First-principles data

When Na2NbF6 (P42/mnm) is calculated with HSE06 hybrid DFT, the theoretical band gap E$_g$ is 2.43 eV.
We ran r2SCAN meta-GGA on tetragonal Mn$_4$FeGa$_5$ (P4/mmm) and found that its theoretical band gap E$_g$ is 0.00 eV.
We ran HSE06 hybrid DFT on Na2AuAs (Cmcm) and found that its theoretical band gap E$_g$ is 0.79 eV.
When luzonite Ga$_3$AlAs$_4$ is calculated with HSE06 hybrid DFT, the theoretical band gap E$_g$ is 1.66 eV. In the lab, Ga0.75Al0.25As (alloy, F-43m) shows a band gap of 1.81 eV (film, 300 K, direct, reflectivity).
When quaternary Heusler TiFeCoAl is calculated with HSE06 hybrid DFT, the theoretical band gap E$_g$ is 1.45 eV.
We ran DD-RSH-CAM with spin-orbit coupling on Be4Se3S (P-4m2) and found that its theoretical band gap E$_g$ is 3.77 eV.
When Ti3SnO (Pm-3m) is calculated with r2SCAN meta-GGA, the theoretical band gap E$_g$ is 0.00 eV.
We ran r²SCAN+U on ilmenite-type manganese metastannate (R-3) and found that its theoretical band gap E$_g$ is 1.55 eV.
When orthorhombic AgPtPS$_2$ (Cmc2$_1$) is calculated with rev-vdW-DF2, the theoretical band gap E$_g$ is 0.19 eV.
We ran r2SCAN meta-GGA on tetragonal LaMnFeSi$_2$ (I-4m2) and found that its theoretical band gap E$_g$ is 0.00 eV.
When trigonal InV$_2$Cl$_6$ (P-31m) is calculated with r2SCAN meta-GGA, the theoretical band gap E$_g$ is 0.00 eV.
When tetragonal Cs$_2$CdSnO$_4$ (I-4) is calculated with r2SCAN meta-GGA, the theoretical band gap E$_g$ is 2.46 eV.